Computed values

compound  space group  case  method  result
ruthenium carbide (RuC)  P6̄m2, hexagonal  -  PBEsol  average DOS within approximately ±0.4 eV of the Fermi level 0.589 states/eV per atom
AlFe₂Ti  P4/mmm, tetragonal  -  r²SCAN-L  average DOS within approximately ±0.4 eV of the Fermi level 1.060 states/eV per atom; spin polarization around the Fermi energy -39.86 %; maximum atom-resolved spin moment 0.356 μB
Pd₂ZnZr  P6₃/mmc, hexagonal  -  LDA  average DOS within approximately ±0.4 eV of the Fermi level 0.555 states/eV per atom
AgIr₂Mo₄Pt  Pmm2, orthorhombic  -  vdW-DF-C09  average DOS within approximately ±0.4 eV of the Fermi level 0.616 states/eV per atom
Al₄CoFe  P4/mmm, tetragonal  -  HSE06  average DOS within approximately ±0.4 eV of the Fermi level 0.072 states/eV per atom; spin polarization around the Fermi energy 99.06 %; maximum atom-resolved spin moment 1.226 μB
B₂MoO₈W  P4̄, tetragonal  superlattice with 1/1 periodicity  r2SCAN  average DOS within approximately ±0.4 eV of the Fermi level 0.237 states/eV per atom; spin polarization around the Fermi energy 79.93 %; maximum atom-resolved spin moment 1.401 μB
GeIr₂SiTi₂  Pmn2₁, orthorhombic  -  LDA  average DOS within approximately ±0.4 eV of the Fermi level 0.671 states/eV per atom
TaNbIr6  P-6m2  1 + 1 superlattice  r2SCAN  average DOS within approximately ±0.4 eV of the Fermi level 0.371 states/eV per atom
Ti2Cu3Ag3  Pmm2  1 + 1 superlattice  AM05  average DOS within approximately ±0.4 eV of the Fermi level 0.672 states/eV per atom
PY₅  R3̄m, rhombohedral  -  r2SCAN  average DOS within approximately ±0.4 eV of the Fermi level 1.226 states/eV per atom
MnNi2Pd2Cu3  P4mm  1 + 1 superlattice  mBEEF  average DOS within approximately ±0.4 eV of the Fermi level 0.727 states/eV per atom; spin polarization around the Fermi energy -29.15 %; maximum atom-resolved spin moment 3.882 μB
AuPdTa₅V  Pmm2, orthorhombic  superlattice with 1/1 periodicity  rMS-RPBEl  average DOS within approximately ±0.4 eV of the Fermi level 0.941 states/eV per atom; spin polarization around the Fermi energy 14.39 %; maximum atom-resolved spin moment 1.266 μB
AgCoCu₄  Amm2, orthorhombic  superlattice with 1/1 periodicity  r2SCAN  average DOS within approximately ±0.4 eV of the Fermi level 0.408 states/eV per atom; spin polarization around the Fermi energy -27.76 %; maximum atom-resolved spin moment 1.806 μB
NbNi₂  Immm, orthorhombic  -  r2SCAN  average DOS within approximately ±0.4 eV of the Fermi level 0.712 states/eV per atom
CdN₂Y₆Zn  Pmma, orthorhombic  superlattice with 2/2 periodicity  r²SCAN-L  average DOS within approximately ±0.4 eV of the Fermi level 0.918 states/eV per atom
TaZn₃  P6̄m2, hexagonal  -  LDA  average DOS within approximately ±0.4 eV of the Fermi level 0.518 states/eV per atom